Q: What does ωB97M-V/SMD//B3LYP-D4 give for H₃PO₄-induced cleavage of the Sn-O bond in the Sn(OH)₃-OIn(OH)₂(H₂O) cluster model of an In, Ga, Zn or Sn oxide (e.g. IGZO or ITO), in aqueous solution (3 additional explicit water molecules, 1 M etchant, pathway in which the metal first binds the incoming group) (remark: this method missed its lab check; the metal has fewer neighbors than in many solids, so may react far more easily than its film; the metal may hold too few waters; ωB97M-V's barriers on metals are below measured ones; forms with a further bridge, which can be much lower, were left out)?
A: The Δ‡G at 25 °C (greatest increase from the reactants or any preceding local minimum, counting those off the path) is 62.9 kJ mol⁻¹ and the log₁₀(k_TST/s⁻¹) per bond (25 °C, [etchant] = 1 M) is 1.8.

Task: estimate the LC-ωPBE-D3(BJ)/SMD//B3LYP-D4 result for the aqueous cleavage of the Hf-O bond of Hf(OSiH3)2(OH)-OSiH3 (a cluster model of a silicate of Hf) by HF with H3O⁺ (3 further explicit waters, etchant at 1 mol/L, its parts already together, an alternative to the lowest path found, a path on which the metal first binds the new group) (remark: this method missed its lab check; the metal has fewer neighbors than in many solids, so may react far more easily than its film; the metal may hold too few waters; ωB97M-V's barriers on metals are below measured ones; forms with a further bridge, which can be much lower, were left out).
Answer: Δ‡G at 25 °C (greatest increase from the reactants or any preceding local minimum) 37.1 kJ mol⁻¹